r²SCAN and HSE06 predicts that BaGeRuO₆ (space group P312) has an electronic part of the relative permittivity (εel) of 4.58, an ionic part of the relative permittivity of 10.4, a real part of the refractive index of 2.14, a birefringence Δn of 0.371, a R (below Eg) of 0.132 and an electronic polarizability αe of 16.8 Å³ per formula unit. DFT-HSE06 predicts that SrNi₂O₄ (space group P2₁/m) has an electronic part of the relative permittivity (εel) of 5.21, a real part of the refractive index of 2.28, a birefringence Δn of 0.555, a R (below Eg) of 0.153 and an electronic polarizability αe of 11.7 Å³ per formula unit.